With the study of adsorption in HSE06+D4 (starting from r2SCAN's structures), we obtain for the (110) surface of tetragonal Hg2GeSiP4 (space group I-4) a ΔE_ads(CO) at the HSE06-D4 level of -0.22 eV.
Calculations on the (100) surface of Mg2Sn2As3P (space group C2) with the study of adsorption in HSE06+D4 (starting from r2SCAN+rVV10's structures) yield a ΔE_ads(CO) at the HSE06-D4 level of -0.50 eV.
Calculations on the (010) surface of AgHC2O2 (space group P21/c) (slab: large) with the study of adsorption in HSE06+D4 (starting from r2SCAN+rVV10's structures) yield a ΔE_ads(CO) at the HSE06-D4 level of -0.37 eV.